Co (cobalt) (space group P6_3/mmc), cleavage fracture on a (0001) plane decorated with La_Co substitutional defects, 4.78 La atoms/nm² (1 per 4 primitive surface cells), charge-neutral supercell, cleaved between atomic layers 1.98 Å apart, La on the relaxed cleavage surface / GGA-PBEsol / QTAIM atomic charge q(La) 1.06 e / shortest La-Co interatomic distance 2.778 angstrom / height h_La above the highest host surface atom 1.30 angstrom / local magnetic moment on La 0.16 Bohr magnetons